DFT results

- LiLa₂TaO₆ (R3̄), (112̄0)-oriented surface, 8.5 Å thick film: HSE06 (remark: doubtful: it includes the strain energy of another functional's geometry) surface energy 0.91 J/m2
- CaBi₂O₄ (C2/m), (001)-oriented surface, 18.3 Å thick film: r²SCAN surface energy 0.26 J/m2
- Ga₃Al₂N₃P₂ (R3m), (112̄0)-oriented surface, 6.8 Å thick film: LDA (remark: doubtful: it includes the strain energy of another functional's geometry) surface energy 0.81 J/m2
- Ta₄Nb₂C₅ (C2/m), (110)-oriented surface, 4.5 Å thick film: PBEsol surface energy 3.22 J/m2